Relaxed structures from a DFT study of the reaction Si2H6* → SiH3SiH2* + H* on Si-terminated tetragonal MoSi2(112) precovered with 4.8 Cl per nm²

They can include metastable forms and reference structures, such as a clean host or a free molecule. Learned potentials proposed many of the starting structures, and made any amorphous part.

A slab (Cl6Mo24Si60), relaxed in rev-vdW-DF2 with the first 48 atoms held:
90
Lattice="12.8556 0 0 -3.222 9.6417 0 0 0 27.5" pbc="T T F"
Si 3.178 3.18 6
Si 9.606 3.18 6
Si -0.039 6.394 6
Si 6.389 6.394 6
Si 3.172 9.608 6
Si 9.6 9.608 6
Si 5.609 2.397 6.673
Si 12.036 2.397 6.673
Si 2.392 5.611 6.673
Si 8.82 5.611 6.673
Si -0.825 8.825 6.673
Si 5.603 8.825 6.673
Mo 1.581 1.583 7.321
Mo 8.009 1.583 7.321
Mo 4.793 4.797 7.321
Mo 11.22 4.797 7.321
Mo 1.576 8.011 7.321
Mo 8.004 8.011 7.321
Si 3.982 0.769 7.968
Si 10.41 0.769 7.968
Si 0.765 3.983 7.968
Si 7.193 3.983 7.968
Si 3.977 7.197 7.968
Si 10.404 7.197 7.968
Si 3.196 3.199 8.641
Si 9.624 3.199 8.641
Si -0.02 6.413 8.641
Si 6.407 6.413 8.641
Si 3.191 9.627 8.641
Si 9.619 9.627 8.641
Mo 5.597 2.385 9.289
Mo 12.024 2.385 9.289
Mo 2.38 5.599 9.289
Mo 8.808 5.599 9.289
Mo -0.836 8.813 9.289
Mo 5.591 8.813 9.289
Si 1.57 1.571 9.937
Si 7.997 1.571 9.937
Si 4.781 4.785 9.937
Si 11.209 4.785 9.937
Si 1.564 7.999 9.937
Si 7.992 7.999 9.937
Si 4 0.787 10.609
Si 10.428 0.787 10.609
Si 0.784 4.001 10.609
Si 7.212 4.001 10.609
Si 3.995 7.215 10.609
Si 10.423 7.215 10.609
Mo 3.19 3.201 11.248
Mo 9.615 3.192 11.237
Mo -0.023 6.407 11.248
Mo 6.408 6.414 11.241
Mo 3.189 9.63 11.255
Mo 9.615 9.625 11.25
Si 12.059 2.362 11.84
Si 5.621 2.402 11.871
Si 2.395 5.616 11.857
Si 8.827 5.588 11.873
Si -0.819 8.842 11.86
Si 5.602 8.833 11.866
Si 8.033 1.611 12.702
Si 11.186 4.853 12.67
Si 1.565 1.578 12.79
Si 4.78 4.788 12.755
Si 1.56 8.011 12.803
Si 7.991 8.003 12.762
Mo 4.009 0.802 13.127
Mo 0.796 4.034 13.149
Mo 7.226 4.025 13.143
Mo 3.998 7.219 13.122
Mo 10.431 7.234 13.125
Mo 10.429 0.784 13.153
Si 3.146 3.184 13.834
Si -0.079 6.409 13.839
Si 6.342 6.392 13.823
Si 3.159 9.628 13.84
Si 9.55 9.61 13.868
Si 11.7 2.819 14.176
Si 9.287 3.006 14.346
Si 5.551 2.563 14.487
Si 2.384 5.739 14.467
Si 8.758 5.803 14.462
Si -0.848 8.939 14.46
Si 5.607 8.855 14.478
Cl 9.104 2.543 16.396
Cl 8.731 6.014 16.536
Cl -0.808 8.935 16.547
Cl 5.446 2.531 16.57
Cl 2.374 5.73 16.553
Cl 5.618 8.671 16.555
